Simulation summary

F at a regular As–As bond near the interface of Al2O3 on GaAs(001) with an As-terminated surface, top interface Al2O3/GaAs(001) with As termination, no. 1, 1.0 Å on the GaAs side by HSE06 (remark: one site in one model; shallow levels aren't counted; the passivant doesn't stay bonded at the defect; the defect moves or rebonds away from this site; includes a wider rearrangement of the stack) → defect charge q stable over the whole GaAs bandgap -1 e